Simulation summary

Formula & Symmetry & Case & Theory & Average Fermi velocity [×10⁵ m/s] \\
\hline
Sr3Ir4Sn4 & I-43m & r2SCAN structure & HSE & 3.09 \\
ZrCuSn & Pnma & r2SCAN structure, axes b < a < c & GGA-PBEsol & 4.07 \\
ullmannite-type PdSbS & P2$_1$3 & r2SCAN structure & r2SCAN + spin-orbit coupling & 4.10 \\
SrPdIn & Pnma & r2SCAN structure, axes b < a < c & LAK & 5.85 \\
Pt$_2$Sn$_3$ & P6$_3$/mmc & r2SCAN structure & GGA-PBEsol & 9.03 \\
Li & Fm-3m & r2SCAN structure & GGA-PBEsol & 8.48 \\
YIrSn & Pnma & r2SCAN structure, axes b < a < c & LAK & 5.58 \\
Y$_2$Mo$_3$Si$_4$ & P2$_1$/c & r2SCAN structure, axes c < a < b & LAK & 2.55 \\
La$_2$Zn$_{17}$ & R$\bar{3}$m & r2SCAN structure & GGA-PBEsol & 6.75 \\
pyrite-type RhSe$_2$ & Pa$\bar{3}$ & r2SCAN structure & r²SCAN & 4.16 \\
LuRu$_2$Si$_2$ & I4/mmm & r2SCAN structure & r2SCAN + spin-orbit coupling & 5.82 \\
Zr$_5$Sb$_3$Se & P6$_3$/mcm & r2SCAN structure & r2SCAN + spin-orbit coupling & 3.46 \\